Simulation summary

Task: estimate the r2SCAN result for In$_{3}$AsSb$_{2}$ (Imm2, No. 44).
Answer: arithmetic mean of the Voigt and Reuss shear moduli 24.01 GPa, Hill-averaged Young's modulus 62.14 GPa, ν$_{H}$ 0.294, Vickers hardness predicted by an empirical model 3.626 GPa, polycrystalline longitudinal elastic wave velocity v$_{l}$ 3.840 km s⁻¹ and polycrystalline shear wave velocity 2.075 km s⁻¹

Q: What does PBE+D3(BJ) give for monoclinic InSe (C2/m)?
A: The arithmetic mean of the Voigt and Reuss shear moduli is 18.73 GPa, the Hill-averaged Young's modulus is 47.33 GPa and the energy per atom referenced to the P-6m2 structure is -2.33 meV atom⁻¹.

Task: estimate the PET-OMat-S (machine-learned potential) result for TaWCo6 (P4/mmm).
Answer: arithmetic mean of the Voigt and Reuss shear moduli 128.8 GPa, Hill-averaged Young's modulus 326.4 GPa, second-order elastic constant C$_{11}$ 347.0 GPa, second-order elastic constant C$_{12}$ 178.0 GPa, second-order elastic constant C$_{13}$ 176.3 GPa and second-order elastic constant C$_{33}$ 346.5 GPa

Task: estimate the SevenNet-l3i5 (machine-learned potential) result for Zr$_{2}$V$_{2}$GeSi (P4mm, No. 99).
Answer: arithmetic mean of the Voigt and Reuss shear moduli 45.81 GPa, Hill-averaged Young's modulus 123.6 GPa, second-order elastic constant C$_{11}$ 175.9 GPa, second-order elastic constant C$_{12}$ 151.0 GPa, second-order elastic constant C$_{13}$ 83.09 GPa and second-order elastic constant C$_{33}$ 240.0 GPa